Computed values

compound; symmetry; theory; remark; bulk-to-shear modulus ratio; longitudinal speed of sound [km s⁻¹]; transverse sound velocity [km s⁻¹]; Debye-averaged speed of sound [km s⁻¹]; θD [K]; minimum phonon thermal conductivity [W/m-K]
Ag1 Co2 S4; Fd3̄m; DFT (r2SCAN); metallic, and in good metals electrons carry most of the heat; 3.70; 5.43; 2.42; 2.73; 320; 0.89
Rh3ZnB; P63/mmc; DFT (r2SCAN); metallic, and in good metals electrons carry most of the heat; 4.88; 5.10; 2.05; 2.32; 295; 0.94
Ag5 Cl2 P1 S4; Amm2; DFT (r2SCAN); -; 5.37; 3.54; 1.37; 1.55; 166; 0.45
YPd2Al5; Immm; DFT (r2SCAN); metallic, and in good metals electrons carry most of the heat; 2.11; 5.89; 3.17; 3.54; 405; 1.0
Ir1 La4 Sn8; Pmm2; DFT (r2SCAN); metallic, and in good metals electrons carry most of the heat; 1.88; 3.60; 2.01; 2.24; 218; 0.45
Ba2 Ga3 Pt4 Sc1; P4̄m2; DFT (r2SCAN); metallic, and in good metals electrons carry most of the heat; 4.39; 3.29; 1.37; 1.55; 166; 0.43
Ca3 Ge4 In2; C2/m; DFT (r2SCAN); metallic, and in good metals electrons carry most of the heat; 2.07; 4.14; 2.24; 2.50; 257; 0.57
Al2 Mg1 Pt9; P4/mmm; DFT (r2SCAN); metallic, and in good metals electrons carry most of the heat; 2.49; 4.57; 2.34; 2.62; 317; 0.85